Simulation summary

According to MACE-MPA-0 (machine-learned potential), monoclinic Sn5Ge3 (Cm) (Cm configuration, 38% heteroatomic pairs) has an energy relative to the Cm order with 75% unlike pairs of 27.24 meV/atom.